First-principles data

a-Si<sub>3</sub>N<sub>4</sub> surface bearing 4.3 NH<sub>2</sub> groups and 4.3 NH groups per nm², reaction Mo(CO)6 → Mo(CO)5* + CO at a full inhibitor layer of butylamine (bound by BuNH2 → C4H11N*; 1.7 per nm²), 1.16 nm² supercell, gas pressure 10 Pa by transition-state theory on HSE06-D3(BJ)//r2SCAN+rVV10 (remark: not checked against measurements; its edge-sharing tetrahedra may be unusually reactive; one patch of a glass that a learned potential made; the reference layer relaxed to a lower form; the slab has a lower form; with estimated vibrations) => log10 of the net rate per site in s⁻¹ at 150 °C, ignoring competing reactions -6.2, log10 of the net rate per site in s⁻¹ at 250 °C, ignoring competing reactions -5.0, log10 of the net rate per site in s⁻¹ at 350 °C, ignoring competing reactions -4.2